Computed values

crystal & symmetry & system & method & result \\
\hline
ordered BeTe0.75Se0.25 & Amm2 & +2% equibiaxial strain in (010) & r²SCAN & strain energy Es 5.688 meV/atom; direction-averaged in-plane stress σip (positive for tension) 2.006 GPa \\
CdGaAlSSe3 & P1 & +1% equibiaxial strain in (001) & r²SCAN & strain energy Es 0.663 meV/atom; direction-averaged in-plane stress σip (positive for tension) 0.416 GPa \\
B3N2P & Imm2 & +1.2% biaxial strain in the (100) plane & SOGGA11 & strain energy Es 4.809 meV/atom; direction-averaged in-plane stress σip (positive for tension) 8.698 GPa \\
GaAlInB2N5 & Cm & -1.6% equibiaxial strain in (001) & r²SCAN & strain energy Es 6.611 meV/atom; direction-averaged in-plane stress σip (positive for tension) -7.181 GPa \\
Cu2ZnSiS2Se2 & Fmm2 & -2% biaxial strain in the (001) plane & BLYP & strain energy Es 4.732 meV/atom; direction-averaged in-plane stress σip (positive for tension) -1.752 GPa \\
zinc-blende magnesium selenide & - & (001)-plane biaxial strain: +2.4%, cell clamped out of plane & PBEsol & strain energy Es 8.501 meV/atom; direction-averaged in-plane stress σip (positive for tension) 2.217 GPa \\
InAl4P4As & R3m & uniaxial ε_[1-100] = +2%, ε⊥ = 0 & PBEsol & strain energy Es 3.787 meV/atom; applied uniaxial stress (σ > 0 for tension) 2.746 GPa \\
Sn3Ge4C & P3m1 & +1% uniaxial deformation along [0001] & HSE06 & strain energy Es 1.160 meV/atom; applied uniaxial stress (σ > 0 for tension) 1.505 GPa \\